{"formula": "Zr4Mn3Fe3Ni2", "sg": "Amm2", "xc": "r2SCAN meta-GGA", "formation energy [eV per atom]": -0.3}
{"formula": "Mg3Mo7O24", "sg": "Pc", "case": "(010) surface plane, on: anion", "xc": "r2SCAN+U", "adsorption energy of H on an anion [eV]": -1.81}
{"formula": "BeZn2Si3As6", "sg": "Pna21", "case": "(010) surface plane", "xc": "the study of adsorption in HSE06+D4 (starting from r2SCAN's structures)", "adsorption energy of H by HSE06+D4 [eV]": -0.01}
{"formula": "Co3CdN", "sg": "Pm-3m", "xc": "r2SCAN meta-GGA", "density [g/cm³]": 9.03, "energy above competing phases [meV/atom]": 77, "cohesive energy [eV/atom]": 3.91, "states at Fermi level [per eV per atom]": 0.54}
{"formula": "Zr5RuN3", "sg": "P4/mmm", "case": "(110) surface plane", "xc": "r2SCAN meta-GGA", "work function [eV]": 3.2}
{"formula": "LiBe2BS4", "sg": "Pmn21", "xc": "a calculation of effective masses (r2SCAN on HSE06's structure, without spin-orbit coupling)", "distance from the electrons' edge to the other spin's [eV]": 0.00, "electrons' distance to the next band at their edge [eV]": 1.26, "holes' least distance to the next band, among the states near their edge [eV]": 0.08, "hole mass in the lightest direction [mₑ]": 0.36, "hole mass in the heaviest direction [mₑ]": 1.77, "distance from the holes' edge to the other spin's [eV]": 0.00}
{"formula": "MgBe2S3", "sg": "Cc", "xc": "r2SCAN meta-GGA", "magnetic moment [μB per atom]": 0.0}
{"formula": "In3SbAs2", "sg": "Cmc21", "xc": "HSE06 hybrid DFT", "computed least direct gap [eV]": 0.42, "computed band gap with spin-orbit coupling [eV]": 0.25}